Simulation summary

Crystal & Space group & System & Theory & Lowest optical phonon at the zone centre (negative if imaginary) [cm⁻¹] \\
\hline
Na$_{2}$H$_{2}$ClF$_{3}$ & Pm & +3% (001) biaxial strain & r2SCAN meta-GGA & 64.47 \\